Simulation summary

compound & case & functional & remark & result \\
\hline
amorphous In-Ga-Zn-O (In:Ga:Zn = 2:1:2) & O atom (neighbours Zn at 1.88 Å (which has 3 O), In at 2.01 Å (4 O), In at 2.08 Å (6 O); 2.96 Å from the defect) at an O vacancy holding one H (charge +1; as H on metal; the missing O was bonded to 1 In, 1 Ga and 1 Zn; nearest metals Ga at 1.9 Å, Zn at 2.2 Å, Zn at 2.7 Å, In at 3.0 Å and Ga at 3.7 Å) & HSE06 on r2SCAN geometries & such values missed their lab check; a learned potential made the glass & ¹⁷O C_Q 5.45 MHz; quadrupolar asymmetry parameter η$_Q$ 0.15 \\
InGaZnO$_4$ (amorphous, low density, 5.24 g/cm³) & O atom (bonded to 2 In and 1 Ga; 3.48 Å from the defect) at interstitial H (charge -1; as a hydroxyl; nearest metals Zn at 2.6 Å, In at 2.7 Å, Ga at 3.4 Å, Ga at 3.5 Å and Zn at 3.6 Å) & r²SCAN & such values missed their lab check; a learned potential made the glass; metals trap two of the electrons, and in HSE06 such forms are almost never as stable as charge +1; includes a lasting rearrangement of the glass & ¹⁷O C_Q 3.76 MHz; quadrupolar asymmetry parameter η$_Q$ 0.53 \\
amorphous In-Ga-Zn-O (In:Ga:Zn = 10:1:1) & O atom (bonded to 4 In; 2.99 Å from the defect) at interstitial H (charge -1; as H on metal; nearest metals Zn at 1.8 Å, In at 1.9 Å, In at 2.9 Å, In at 3.3 Å and In at 3.4 Å) & r²SCAN & such values missed their lab check; a learned potential made the glass; the structure isn't a minimum in HSE06; usually not the lowest form at this charge & ¹⁷O C_Q -2.86 MHz; quadrupolar asymmetry parameter η$_Q$ 0.27 \\
amorphous In-Zn mixed oxide with a molar In-to-Zn ratio of 2:1 & O atom (bonded to 4 In; 3.54 Å from the defect) at an O vacancy (charge +2; the missing O was bonded to 2 In and 2 Zn; nearest metals Zn at 2.1 Å, In at 2.4 Å, Zn at 2.5 Å, In at 2.7 Å and In at 3.2 Å) & LAK on r2SCAN geometries & such values missed their lab check; a learned potential made the glass; the sign means little, as η is near 1 & ¹⁷O C_Q -2.01 MHz \\
amorphous In-Ga oxide (In:Ga = 1:5) & O atom (bonded to 1 In and 2 Ga; 3.55 Å from the defect) at interstitial H (charge +1; as a hydroxyl; nearest metals Ga at 2.5 Å, In at 2.6 Å, Ga at 2.6 Å, Ga at 2.7 Å and In at 2.8 Å) & LAK on r2SCAN geometries & such values missed their lab check; a learned potential made the glass & ¹⁷O C_Q 4.62 MHz \\
amorphous In-Ga mixed oxide with a molar In-to-Ga ratio of 1:2 & O atom (bonded to 2 In and 1 Ga at 1.81 to 2.35 Å), defect-free, melt-quenched sample 7 & r²SCAN & such values missed their lab check; a learned potential made the glass; the sign means little, as η is near 1 & ¹⁷O C_Q 4.63 MHz; quadrupolar asymmetry parameter η$_Q$ 0.93 \\
amorphous Ga-Zn mixed oxide with a molar Ga-to-Zn ratio of 1:1 & O atom (neighbours Ga at 1.88 Å (which has 4 O), Ga at 1.89 Å (4 O), Zn at 1.99 Å (4 O); 2.38 Å from the defect) at an O vacancy holding one H (charge +1; as H on metal; the missing O was bonded to 2 Ga and 2 Zn; nearest metals Ga at 1.8 Å, Ga at 2.1 Å, Zn at 2.4 Å, Zn at 2.4 Å and Zn at 3.5 Å) & r²SCAN & such values missed their lab check; a learned potential made the glass & ¹⁷O C_Q 6.13 MHz; quadrupolar asymmetry parameter η$_Q$ 0.22 \\
amorphous In-Zn mixed oxide with a molar In-to-Zn ratio of 1:3 & O atom (bonded to 1 In and 3 Zn; 3.19 Å from the defect) at an O vacancy (charge +2; the missing O was bonded to 1 In and 3 Zn; nearest metals Zn at 2.3 Å, Zn at 2.3 Å, Zn at 2.5 Å, In at 2.5 Å and Zn at 3.1 Å) & LAK on r2SCAN geometries & such values missed their lab check; a learned potential made the glass; includes a lasting rearrangement of the glass & ¹⁷O C_Q -3.33 MHz \\
amorphous In-Zn mixed oxide with a molar In-to-Zn ratio of 5:1 & O atom (bonded to 4 In; 3.35 Å from the defect) (the lower in coupling of 2 such) at an O vacancy with one H 3.7 Å away (charge -1; as H on metal; the missing O was bonded to 3 In; the metals nearest to the vacant site are In at 1.9 Å, In at 2.0 Å, In at 2.4 Å, In at 2.7 Å and Zn at 4.0 Å) & r²SCAN & such values missed their lab check; a learned potential made the glass; the structure isn't a minimum in HSE06; it may ionize in a larger cell; metals trap two of the electrons, and in HSE06 such forms are almost never as stable as charge +1 & ¹⁷O C_Q 1.31 MHz; quadrupolar asymmetry parameter η$_Q$ 0.45 \\
amorphous In-Zn mixed oxide with a molar In-to-Zn ratio of 1:2 & O atom (bonded to 1 In and 3 Zn at 1.90 to 2.35 Å), defect-free, melt-quenched sample 5 & r²SCAN & such values missed their lab check; a learned potential made the glass & ¹⁷O C_Q -1.28 MHz; quadrupolar asymmetry parameter η$_Q$ 0.67 \\
amorphous In-Ga-Zn-O (In:Ga:Zn = 1:1:2) & O atom (bonded to 2 In and 2 Zn; 2.61 Å from the defect) at an O vacancy (charge +2; the missing O was bonded to 4 In; nearest metals In at 2.3 Å, In at 2.4 Å, In at 2.4 Å, Zn at 2.8 Å and In at 3.3 Å) & HSE06 on r2SCAN geometries & such values missed their lab check; a learned potential made the glass; includes a lasting rearrangement of the glass & ¹⁷O C_Q 3.09 MHz \\
amorphous In-Ga-Zn-O (In:Ga:Zn = 1:4:1) & O atom (bonded to 3 Ga and 1 Zn; to 1 In and 2 Ga without the defect; 2.60 Å from the defect) at interstitial H (charge -1; as H on metal; nearest metals In at 1.8 Å, Ga at 2.2 Å, Ga at 2.5 Å, Ga at 2.7 Å and In at 2.8 Å) & HSE06 on r2SCAN geometries & such values missed their lab check; a learned potential made the glass; usually not the lowest form at this charge; includes a lasting rearrangement of the glass & ¹⁷O C_Q -3.25 MHz \\
amorphous Ga$_2$O$_3$ & O atom (bonded to 3 Ga; 2.67 Å from the defect) at an O vacancy holding one H (charge -1; as H on metal; the missing O was bonded to 3 Ga; nearest metals Ga at 1.4 Å, Ga at 1.5 Å, Ga at 2.6 Å, Ga at 2.8 Å and Ga at 3.4 Å) & LAK on r2SCAN geometries & such values missed their lab check; a learned potential made the glass; the structure isn't a minimum in HSE06; metals trap two of the electrons & ¹⁷O C_Q 5.08 MHz \\
amorphous In-Ga mixed oxide with a molar In-to-Ga ratio of 2:1 & O atom (bonded to 1 In and 2 Ga at 1.84 to 2.09 Å), defect-free, melt-quenched sample 4 & r²SCAN & such values missed their lab check; a learned potential made the glass & ¹⁷O C_Q 4.55 MHz; quadrupolar asymmetry parameter η$_Q$ 0.47 \\
amorphous In-Ga-Zn-O (In:Ga:Zn = 3:2:1) & O atom (bonded to 2 In and 1 Ga; to 2 In and 2 Ga without the defect; 3.10 Å from the defect) at an O vacancy holding one H (charge -1; as H on metal; the missing O was bonded to 2 In, 1 Ga and 1 Zn; nearest metals Ga at 1.6 Å, In at 2.1 Å, In at 2.2 Å, Zn at 2.9 Å and Zn at 3.0 Å) & HSE06 on r2SCAN geometries & such values missed their lab check; a learned potential made the glass; it may ionize in a larger cell; metals trap two of the electrons, and in HSE06 such forms are almost never as stable as charge +1 & ¹⁷O C_Q 5.80 MHz \\
amorphous In-Ga-Zn-O (In:Ga:Zn = 2:1:3) & O atom (bonded to 1 In and 2 Zn; 3.77 Å from the defect) at an O vacancy holding two H (charge +2; as one H on metal and a hydroxyl; the missing O was bonded to 4 In; nearest metals In at 2.2 Å, In at 2.2 Å, In at 2.5 Å, Zn at 3.0 Å and In at 3.1 Å) & LAK on r2SCAN geometries & such values missed their lab check; a learned potential made the glass; includes a lasting rearrangement of the glass & ¹⁷O C_Q 4.35 MHz \\
amorphous In-Ga-Zn-O (In:Ga:Zn = 4:2:3) & O atom (bonded to 3 In and 1 Zn; 2.58 Å from the defect) at an O vacancy holding one H (charge -1; as H on metal; the missing O was bonded to 1 In, 1 Ga and 2 Zn; nearest metals Zn at 1.6 Å, Ga at 1.7 Å, Zn at 2.0 Å, In at 2.6 Å and Zn at 3.2 Å) & r²SCAN & such values missed their lab check; a learned potential made the glass; it may ionize in a larger cell; metals trap two of the electrons, and in HSE06 such forms are almost never as stable as charge +1 & ¹⁷O C_Q -2.60 MHz; quadrupolar asymmetry parameter η$_Q$ 0.89 \\
amorphous In-Ga-Zn-O (In:Ga:Zn = 2:3:1) & O atom (bonded to 1 In and 2 Ga; 2.88 Å from the defect) at an O vacancy (charge 0; the missing O was bonded to 2 Ga and 1 Zn; nearest metals Ga at 1.6 Å, Ga at 1.7 Å, Zn at 2.7 Å, Ga at 3.4 Å and Zn at 3.5 Å) & r²SCAN & such values missed their lab check; a learned potential made the glass & ¹⁷O C_Q 3.60 MHz; quadrupolar asymmetry parameter η$_Q$ 0.28 \\
amorphous In-Ga-Zn-O (In:Ga:Zn = 4:1:1) & O atom (bonded to 3 In and 1 Zn; 2.51 Å from the defect) at an O vacancy with one H 2.9 Å away (charge -1; as H on metal; the missing O was bonded to 3 In and 1 Zn; the metals nearest to the vacant site are In at 1.9 Å, In at 2.1 Å, Zn at 2.2 Å, In at 2.2 Å and In at 3.6 Å) & HSE06 on r2SCAN geometries & such values missed their lab check; a learned potential made the glass; it may ionize in a larger cell; metals trap two of the electrons, and in HSE06 such forms are almost never as stable as charge +1 & ¹⁷O C_Q 4.94 MHz \\
amorphous In2O3 & O atom (bonded to 3 In; 3.56 Å from the defect) at an O vacancy with one H 2.8 Å away (charge -1; as H on metal; the missing O was bonded to 4 In; the metals nearest to the vacant site are In at 1.8 Å, In at 2.1 Å, In at 2.1 Å, In at 2.6 Å and In at 3.7 Å) & HSE06 on r2SCAN geometries & such values missed their lab check; a learned potential made the glass; it may ionize in a larger cell; metals trap two of the electrons, and in HSE06 such forms are almost never as stable as charge +1 & ¹⁷O C_Q 4.83 MHz \\
amorphous In-Ga mixed oxide with a molar In-to-Ga ratio of 1:1 & O atom (bonded to 1 In and 2 Ga; 2.92 Å from the defect) at an O vacancy (charge 0; the missing O was bonded to 1 In and 2 Ga; nearest metals Ga at 1.5 Å, Ga at 1.7 Å, In at 2.3 Å, In at 3.5 Å and In at 3.6 Å) & LAK on r2SCAN geometries & such values missed their lab check; a learned potential made the glass & ¹⁷O C_Q 4.01 MHz \\
amorphous In-Ga-Zn-O (In:Ga:Zn = 1:3:6) & O atom (bonded to 1 Ga and 2 Zn at 1.83 to 1.93 Å), defect-free, melt-quenched sample 7 & HSE06 on r2SCAN geometries & such values missed their lab check; a learned potential made the glass & ¹⁷O C_Q 4.12 MHz \\
amorphous In-Zn mixed oxide with a molar In-to-Zn ratio of 1:1 & O atom (bonded to 4 In; 3.54 Å from the defect) at interstitial H (charge -1; as a hydroxyl; nearest metals Zn at 2.4 Å, Zn at 2.5 Å, Zn at 2.6 Å, Zn at 2.8 Å and In at 3.3 Å) & HSE06 on r2SCAN geometries & such values missed their lab check; a learned potential made the glass; it may ionize in a larger cell; metals trap two of the electrons, and in HSE06 such forms are almost never as stable as charge +1 & ¹⁷O C_Q 2.89 MHz \\
amorphous In-Ga oxide (In:Ga = 3:1) & O atom (bonded to 4 In; 3.24 Å from the defect) at an O vacancy holding one H (charge +1; as H on metal; the missing O was bonded to 4 In; nearest metals In at 2.2 Å, In at 2.4 Å, In at 2.6 Å, In at 2.7 Å and Ga at 2.9 Å) & r²SCAN & such values missed their lab check; a learned potential made the glass & ¹⁷O C_Q 1.25 MHz; quadrupolar asymmetry parameter η$_Q$ 0.46 \\